Computed values

At the DFT-LDA level, Ca2AsI (P3m1) (strained +2.25% in shear between [0001] and [1-100]) shows a strain-induced change in total energy of -0.587 meV/atom and a τ_shear of -0.254 GPa.
According to r2SCAN meta-GGA, Au2Co2TeO6 (C2/m) (under biaxial strain of +4.5% in the (010) plane) (remark: doubtful) has a strain-induced change in total energy of 35.73 meV/atom.
At the PET-OMat-S (machine-learned potential) level, AuCuIn2Bi4 (P3m1) (under biaxial strain of +0.5% in the (0001) plane) shows a strain-induced change in total energy of 0.178 meV/atom and an average in-plane stress (σxx + σyy)/2 (tensile > 0) of 0.212 GPa.
At the GGA-PBEsol level, ilmenite MgTiO3 (-4.5% [0001] uniaxial strain, lateral dimensions fixed) shows a strain-induced change in total energy of 18.37 meV/atom and an axial stress under uniaxial loading (tensile positive) of -12.98 GPa.
At the GGA-PBEsol level, Cd2TaN3 (C2/m) (+2.4% [100] uniaxial strain, lateral dimensions fixed) shows a strain-induced change in total energy of 6.454 meV/atom and an axial stress under uniaxial loading (tensile positive) of 6.766 GPa.
According to vdW-DF-C09, Rb2Al2PbSn (P4mm) (+6.75% shear strain between [110] and [001]) has a strain-induced change in total energy of 4.095 meV/atom and a τ_shear of 0.615 GPa.
At the DFT-LDA level, Fe2Co5Ni (I4/mmm) (-3% uniaxial strain along [001], other dimensions held) shows a strain-induced change in total energy of 9.781 meV/atom and an axial stress under uniaxial loading (tensile positive) of -9.702 GPa.
According to MACE-MPA-0 (machine-learned potential), SrB2PbO6 (R-3) (under biaxial strain of +3% in the (0001) plane) has a strain-induced change in total energy of 13.54 meV/atom and an average in-plane stress (σxx + σyy)/2 (tensile > 0) of 5.380 GPa.
At the PET-MAD-S 1.6 (machine-learned potential) level, CaAuBi (P6_3mc) (under biaxial strain of +3% in the (0001) plane) shows a strain-induced change in total energy of 17.31 meV/atom and an average in-plane stress (σxx + σyy)/2 (tensile > 0) of 3.369 GPa.
At the MACE-MPA-0 (machine-learned potential) level, URhIn (P-62m) ((0001)-plane biaxial strain: +1.5%, cell clamped out of plane) shows a strain-induced change in total energy of 6.603 meV/atom and an average in-plane stress (σxx + σyy)/2 (tensile > 0) of 3.248 GPa.
At the r2SCAN meta-GGA level, In3Al2Sb3As2 (Cm) (+1% biaxial strain in the (001) plane) shows a strain-induced change in total energy of 1.720 meV/atom and an average in-plane stress (σxx + σyy)/2 (tensile > 0) of 0.920 GPa.
According to HSE06 hybrid DFT, Ba3BiAs4 (Immm) (+2.25% [001] uniaxial strain, lateral dimensions fixed) has a strain-induced change in total energy of 3.441 meV/atom and an axial stress under uniaxial loading (tensile positive) of 1.461 GPa.
According to EAM (force field), ZrPt7 (Fm-3m) (uniaxially strained by -3% along [111]) has a strain-induced change in total energy of 5.773 meV/atom and an axial stress under uniaxial loading (tensile positive) of -4.064 GPa.
According to MACE-MPA-0 (machine-learned potential), NbCo2 (P6_3/mmc) (uniaxially strained by -1.5% along [0001]) has a strain-induced change in total energy of 1.518 meV/atom and an axial stress under uniaxial loading (tensile positive) of -2.540 GPa.
According to r2SCAN meta-GGA, In7Pb5 (Pmm2) (+1.5% biaxial strain in the (001) plane) (remark: doubtful) has a strain-induced change in total energy of 1.693 meV/atom.
At the SevenNet-l3i5 (machine-learned potential) level, Pd2Sn3 (P63/mmc) (-3% biaxial strain in the (10-10) plane) shows a strain-induced change in total energy of 8.571 meV/atom and an average in-plane stress (σxx + σyy)/2 (tensile > 0) of -1.999 GPa.
At the optPBE-vdW level, SnGe3Si6 (Imm2) (+1.5% shear strain between [001] and [010]) shows a strain-induced change in total energy of 0.956 meV/atom and a τ_shear of 0.890 GPa.
According to rev-vdW-DF2, Hf3PtS2Se6 (P2/m) (uniaxially strained by +1% along [010]) has a strain-induced change in total energy of 0.870 meV/atom and an axial stress under uniaxial loading (tensile positive) of 1.237 GPa.
According to MACE-MPA-0 (machine-learned potential), ordered Hf0.75Ti0.25TaSi (Amm2) (under biaxial strain of -2% in the (001) plane) has a strain-induced change in total energy of 14.49 meV/atom and an average in-plane stress (σxx + σyy)/2 (tensile > 0) of -7.102 GPa.
At the GGA-PBEsol level, ordered Hg0.4Zn0.6S0.4Te0.6 (R3m) (uniaxially strained by +3% along [1-100]) shows a strain-induced change in total energy of 3.245 meV/atom and an axial stress under uniaxial loading (tensile positive) of 1.433 GPa.
According to PET-OMAD-S (machine-learned potential), In6N5As (P31m) (-0.8% uniaxial strain along [11-20]) has a strain-induced change in total energy of 0.456 meV/atom and an axial stress under uniaxial loading (tensile positive) of -1.037 GPa.
At the SOGGA11 level, α-AgAlO2 (uniaxially strained by -0.8% along [1-100]) shows a strain-induced change in total energy of 0.769 meV/atom and an axial stress under uniaxial loading (tensile positive) of -2.141 GPa.
According to r2SCAN meta-GGA, scheelite-type ScVO4 (under biaxial strain of -0.5% in the (001) plane) has a strain-induced change in total energy of 0.703 meV/atom and an average in-plane stress (σxx + σyy)/2 (tensile > 0) of -1.791 GPa.
At the PET-OMat-S (machine-learned potential) level, Ag4WO5 (I4/m) (under biaxial strain of +1% in the (001) plane) shows a strain-induced change in total energy of 0.737 meV/atom and an average in-plane stress (σxx + σyy)/2 (tensile > 0) of 0.762 GPa.